First-principles data

formula; symmetry; theory; remark; energy of mixing from KCaAs and KCaP in the P4/nmm structure [meV/atom]
K4Ca4AsP3; I4mm; r²SCANh; doubtful: it includes the strain energy of another functional's geometry; 0.694